DFT results

Compound & Symmetry & Case & Functional & Remark & Result \\
\hline
LiZn2FeTe4 & I-42m & - & HSE06 & - & calculated direct gap E$_g$^dir 1.55 eV \\
Sn4Ge & Imma & (103) surface & r²SCAN & - & vacuum work function 4.4 eV \\
CoFeVO$_5$ & Pnma & - & r2SCAN+U & - & ΔE$_f$ -1.9 eV atom⁻¹ \\
ZnAl$_2$SnO$_6$ & Cm & - & r2SCAN+rVV10 & - & ΔE$_f$ -2.6 eV atom⁻¹ \\
Zn$_3$InAlN$_4$ & Pc & - & r²SCAN & - & ΔE$_f$ -0.3 eV atom⁻¹ \\
SrCu3O3 & Amm2 & - & r²SCAN & the magnetic order is undecided & largest site-resolved magnetic moment 0.32 Bohr magnetons; net magnetization 0.11 T; absolute value of the spin polarization at E$_F$ 98 %; energy of the lowest non-ferromagnetic order relative to the ferromagnetic state 1 meV per magnetic atom \\
TeO$_2$F$_2$ & P2$_1$/c & - & r2SCAN+rVV10, quasi-harmonic to first order & - & r2SCAN-calculated average linear thermal expansivity at T = 300 K 17.3 ppm/K; average Grüneisen parameter at 300 K (r2SCAN) 0.66; thermal pressure coefficient αK_T at 300 K calculated with r²SCAN 1.63 MPa/K; linear thermal expansion coefficient along the a axis at 300 K (r2SCAN) 34.8 ppm/K; α$_b$ (300 K, r2SCAN) 14.1 ppm/K; axial thermal expansivity (1/c)(dc/dT) at 300 K from the r2SCAN meta-GGA 5.4 ppm/K \\
Y$_2$BO$_3$N (10$\bar{1}$1) & P3m1 & - & r²SCAN & - & γ$_{surf}$ 0.8 J/m^2 \\
CuFe$_3$O$_6$ & Ia$\bar{3}$ & - & r2SCAN+U & - & V/N 10 A^3/atom \\
Co$_7$Zn & Fm$\bar{3}$m & - & r²SCAN & - & largest site-resolved magnetic moment 2.00 Bohr magnetons; net magnetization 1.63 T; absolute value of the spin polarization at E$_F$ 75 %; energy of the lowest non-ferromagnetic order relative to the ferromagnetic state 116 meV per magnetic atom \\
Hf$_3$B & Pnma & - & r²SCAN & - & volumetric mass density 12.67 g cm⁻³; energy relative to the most stable decomposition products 97 meV atom⁻¹; cohesion energy 6.62 eV atom⁻¹; DOS at the Fermi level 0.76 per eV per atom \\
W$_2$MoO$_7$ & P1 & - & r2SCAN+U+rVV10 & - & volumetric mass density 8.19 g cm⁻³; energy relative to the most stable decomposition products 33 meV atom⁻¹ \\
Nb3AlC & Cmcm & - & r²SCAN & - & net magnetic moment μ 0.0 μB/atom \\
SiTe$_2$Se$_2$ & Pca2$_1$ & - & r2SCAN+rVV10 & - & V/N 30 A^3/atom \\
FePdAl$_2$ & Fm$\bar{3}$m & - & r2SCAN+rVV10 & - & ΔE$_f$ -0.5 eV atom⁻¹ \\
NbV$_2$As$_3$ & P$\bar{6}$m2 & - & r²SCAN & - & energy relative to the most stable decomposition products 8 meV atom⁻¹; DOS at the Fermi level 0.32 per eV per atom \\